Calculated properties

crystal, system, functional, remark, log10 of the rate constant of the reaction from the adsorbed state in s⁻¹ (250 °C)
"m-ZrO₂(-111), hydroxylated with 4.5 μ2-OH per nm², bearing the product of O-H* + MoO₂Br₂ → O-MoO₂Br* + HBr", "reaction MoO2Br* + H2 → (MoO2Br·H2)* (with its H-H bond parted), 1.33 nm² periodic slab, gas held at 10 Pa", transition-state theory on optB88-vdW//r²SCAN+rVV10, not checked against measurements; with estimated vibrations, -5.8
"Cu₂O(100) model of the Cu native oxide, with 5.6 bridging OH sites per nm²", "reaction O-[C6H11]* + HfCl4 → O-HfCl3* + [C6H11]Cl at a full inhibitor layer of 3-hexyne (bound by hexyne + H* → C6H11*; 2.8 per nm²), 1.43 nm² periodic slab, gas held at 10 Pa", transition-state theory on rev-vdW-DF2//r²SCAN+rVV10, not checked against measurements; a higher saddle may lie on the way; an unconfirmed saddle; with estimated vibrations, -15.7
bare Ru(0001), "reaction Ru(C6H6)(chd) → Ru(chd)* + C6H6* (Ru(C6H6)(chd) = (benzene)(1,3-cyclohexadiene)ruthenium) at a full inhibitor layer of bis(dimethylamino)dimethylsilane (bound by SiMe2(NMe2)2 → SiC6H17N2* + ½ H2; 1.9 per nm²), 1.57 nm² cell, gas at 10 Pa", transition-state theory on rev-vdW-DF2//r²SCAN+rVV10, "not checked against measurements; from a constrained structure, not a true saddle; the inhibitors move aside, over an unknown barrier; the top may be a constrained point on the way into the layer; with estimated vibrations", -0.9
"Cu (111), bare", "reaction Cu-[C4H11Si]* + HfCl4 → Cu-HfCl3* + [C4H11Si]Cl at a full inhibitor layer of butylsilane (bound by SiH3(nBu) → SiC4H11* + ½ H2; 6.1 per nm²), 1.48 nm² periodic slab, gas held at 10 Pa", transition-state theory on rev-vdW-DF2//r²SCAN+rVV10, "not checked against measurements; a surface atom is drawn up, over an unknown barrier; from a constrained structure, not a true saddle; with estimated vibrations", -51.9
"W (110), bare", "reaction [C2H5O]* + HfCl4 → Cl* + [C2H5O]HfCl3 at a full inhibitor layer of (3-aminopropyl)triethoxysilane (bound by APTES → SiC7H18NO2* + C2H5O*; 1.3 per nm²), 1.48 nm² periodic slab, gas held at 10 Pa", transition-state theory on rev-vdW-DF2//r²SCAN+rVV10, not checked against measurements; the reference layer relaxed to a lower form; with estimated vibrations, 1.6
"TiN(111), with a full layer of O in the places of the next N, and H on one O in three", "reaction O-[C6H11]* + HfCl4 → O-HfCl3* + [C6H11]Cl at a full inhibitor layer of 3-hexyne (bound by hexyne + H* → C6H11*; 3.1 per nm²), 1.62 nm² cell, gas at 10 Pa", transition-state theory on rev-vdW-DF2//r²SCAN+rVV10, "not checked against measurements; from a constrained structure, not a true saddle; with estimated vibrations", -31.4
"dried amorphous SiO2, with strained, exposed Si and 1.4 free OH per nm²", "reaction [C6H5N]H* + Ru(EtCp)2 → [C6H5N]Ru(EtCp)* + EtCpH (Ru(EtCp)2 = bis(ethylcyclopentadienyl)ruthenium) at a full inhibitor layer of aniline (bound by aniline → C6H6N* + H*; 1.4 per nm²), less one molecule per cell,, 1.45 nm² cell, gas at 10 Pa", transition-state theory on ωB97M-V//r²SCAN+rVV10, not checked against measurements; crowded by its periodic images; one patch of a glass that a learned potential made; the slab has a lower form; with estimated vibrations, -20.7
bare cubic-phase TaN(100) with a distortion, "reaction SiMe2(NMe2)2 → C6H17N2Si* + H* (by C-H scission, with the H going to the surface's N; SiMe2(NMe2)2 = bis(dimethylamino)dimethylsilane), 1.54 nm² periodic slab, gas held at 10 Pa", transition-state theory on rev-vdW-DF2//r²SCAN+rVV10, this method missed its lab check on sticking probabilities; a structure isn't fully relaxed; its electronic state is in doubt; the ideal slab's distortion is peculiar to this cell; with estimated vibrations, 5.9